First-principles data

r2SCAN gives Zr4NbAl3 (space group P4/mmm) a states at the Fermi level of 0.39 per eV per atom.

r2SCAN gives the 197Au Mössbauer spectrum of ScPdAuSn (space group F-43m) a quadrupole splitting (Au) of 0.00 mm/s.